With r2SCAN meta-GGA, we obtain for an O atom (bonded to 2 In and 2 Ga; 4.00 Å from the defect) at interstitial H (charge +1; as a hydroxyl; nearest metals Ga at 2.5 Å, In at 2.6 Å, In at 2.7 Å, In at 2.9 Å and Ga at 2.9 Å) in non-crystalline InGaZnO₄ (remark: not checked against measurements; a learned potential made the glass; includes a lasting rearrangement of the glass; without the cell's charged background, about 0.2 eV higher per unit of positive charge; with the core hole its sign may differ) an initial-state O 1s core-level binding energy shift relative to the O average in the defect-free film of 0.54 eV and a defect-induced initial-state shift in the O 1s binding energy of the same atom of -0.07 eV.